Simulation summary

According to PBE, VTaC2 in P4/mmm has a mean density of states in a window of roughly ±0.2 eV centred on EF of 0.511 states/eV per atom, a Fermi-surface average of vF of 5.123 10⁵ m/s, a Hill shear modulus of 214.1 GPa, an isotropic Young's modulus in the Voigt–Reuss–Hill (VRH) scheme of 521.5 GPa, a stiffness matrix element C11 of 587.8 GPa and a stiffness matrix element C12 of 220.3 GPa.
According to PBE+D3(BJ), 4H-SnS2 in P63mc (+0.8% biaxial strain in the (0001) plane) has a mean atomic volume of 22.9 Å³/atom.